Computed values

tetragonal Al1 In1 Se4 Zn1 [I-4]
functional: r2SCAN and r2SCAN+rVV10
remark: signs depend on the cell's orientation
electrons' part of the Pockels coefficient (r41): 2.58 pm/V
electrons' part of the Pockels coefficient (r63): 2.57 pm/V
electrons' part of the Pockels coefficient (r13): -0.26 pm/V
electrons' part of the Pockels coefficient (r51): -0.26 pm/V

tetragonal Be2 Cu1 Ga1 Te4 [I-42m]
functional: r2SCAN
rms displacement along one axis (Te, 0 K): 3.7 pm
rms displacement along one axis (Te, 300 K): 8.9 pm

orthorhombic B4 Mn3 [Immm], T = 300 K
functional: r2SCAN
cubic forces at classical thermal displacements percent of harmonic: 14
four phonon percent of heat carrying phonons scattering: 3
tunnelling percent of conductivity: 0.00

huntite-type YSc3(BO3)4
functional: r2SCAN
elastic constant (C11): 318 GPa
elastic constant (C12): 152 GPa
elastic constant (C13): 105 GPa
elastic constant (C33): 198 GPa
elastic constant (C44): 42.9 GPa
elastic constant (C14): 32.6 GPa